Simulation summary

* Ti4S5Se2Te [P3m1], keeping the Mo4S5Se2Te lattice: HSE06+D3(BJ) theoretical band-gap energy 0.0 eV
* Cr3As2O8 [P-1], keeping the Cu3As2O8 lattice: evGW@r²SCAN theoretical band-gap energy 4.0 eV
* intermetallic LaCdIn2Al4 [P4/mmm], +3% axial strain in the [110] direction: WC theoretical band-gap energy 0.0 eV
* ordered P2Te1.5S1.5 [Cm], keeping the As4Te3S3 lattice: r²SCAN-L (remark: doubtful: a control may not isolate what it is meant to, or may not be quite as described) theoretical band-gap energy 0.6 eV
* Hf3ZrSe3Te5 [P3m1], under 1 GPa pressure: r²SCAN+D3(BJ) theoretical band-gap energy 0.0 eV
* GePBr [P63mc], under 1 GPa pressure: HSEsol theoretical band-gap energy 0.7 eV
* C18H10Cl2O2Te2 [P-1]: HSE06+D3(BJ) theoretical band-gap energy 1.5 eV
* Ge4Sn2SeTe5 [P3m1]: r²SCAN theoretical band-gap energy 0.4 eV
* Rb2AgF5 [P4/mmm], -1% uniaxial strain along [100]: v2-sregTM theoretical band-gap energy 0.0 eV
* intermetallic Ru3PtNiAl5 [P4mm], shear strain of +4.5% between the [001] and [100] directions: WC theoretical band-gap energy 0.0 eV
* lanthanum nickel oxide La4NiO8 [Cmmm]: HSE (remark: doubtful: the cells may differ in a second way, such as a distortion that only some of them made, so their differences needn't come from the stated change) theoretical band-gap energy 2.1 eV
* alpha-Y2Si2O7: GGA-PBEsol theoretical band-gap energy 4.7 eV
* CaOF [C2/m], +3.6% biaxial strain in the (001) plane: LDA theoretical band-gap energy 3.5 eV
* yttrium copper oxide YCuO3 [Pm-3m]: vdW-DF-cx theoretical band-gap energy 0.0 eV
* intermetallic Cu2Ni3Sn2 [C2/m]: HSE12s theoretical band-gap energy 0.0 eV
* HfTi2PdNi3As4 [Pm]: r²SCAN theoretical band-gap energy 0.0 eV